According to DFT-LDA, orthorhombic Li8SnPbO8 (space group Amm2) has a direction-averaged hole mass m_h (harmonic mean) of 1.443 m0.
At the MACE-MPA-0 (machine-learned potential) level, LiTaO2 (space group P3m1) (P3m1 order with 25% unlike pairs) shows an atomic volume of 9.7 A^3/atom.
At the SCAN+rVV10 level, HfSnPtS6 (space group P-31c) shows an atomic volume of 21.9 A^3/atom.
At the r2SCAN meta-GGA level, Mg2PbBe2Te5 (space group R3m) shows a mass density of 4.879 g cm⁻³, a mean NN distance of 2.646 angstrom, an a-axis length of 4.311 angstrom, a cell length c of 57.83 angstrom and a mean distance between the beryllium site and the 4 closest atoms of 2.560 angstrom.
According to HSE06 hybrid DFT, monoclinic Mg2SnO4 (space group C2/m) has a computed electronic band gap of 4.14 eV.
At the r2SCAN+D3(BJ) level, monoclinic RbZn2I5 (space group C2) shows a computed lowest direct bandgap of 3.562 eV.
According to rMS-RPBEl, monoclinic FeGaO4 (space group P2_1/c) (remark: not the ground state) has a total magnetic moment per atom of 0.50 Bohr magnetons per atom.
According to r2SCAN meta-GGA, P2-type NaCoO2 has a direction-averaged hole mass m_h (harmonic mean) of 3.958 m0.